First-principles data

low-density a-InGaZnO4 (ρ = 5.24 g/cm³), Zn atom (bonded to 4 O at 1.89 to 2.14 Å), defect-free, quenched sample 6; HSE06 on r2SCAN geometries (remark: such values missed their lab check; a learned potential made the glass); C_Q(⁶⁷Zn) 27.1 MHz